Calculated properties

When the gas-phase dissociative ionization e⁻ + SeMe(OSiMe3) → Se(OSiMe3)⁺ + CH3 + 2 e⁻ is calculated with ωB97M-V//ωB97X-D3(BJ) (remark: not checked against measurements), the E_th (thermochemical, 0 K) is 10.61 eV.

We ran PBE0-D3(BJ)//ωB97X-D3(BJ) on the gas-phase ion-pair formation e⁻ + WCl5(NEt2) → WCl5⁻ + NEt2⁺ (rearranged) + e⁻ (remark: not checked against measurements) and found that its E_th (thermochemical, 0 K) is 3.95 eV.

We ran B2GP-PLYP-D3(BJ)//ωB97X-D3(BJ) on the gas-phase ion-pair formation e⁻ + PtHMe(cod) → PtMe(cod)⁺ + H⁻ + e⁻ (cod: 1,5-cyclooctadiene) (remark: not checked against measurements) and found that its E_th (thermochemical, 0 K) is 8.79 eV.

We ran B2GP-PLYP-D3(BJ)//ωB97X-D3(BJ) on the gas-phase dissociative electron attachment e⁻ + Mn(EtCp)(OH) → Mn(OH) + EtCp⁻ (remark: not checked against measurements) and found that its E_th (thermochemical, 0 K) is 1.51 eV.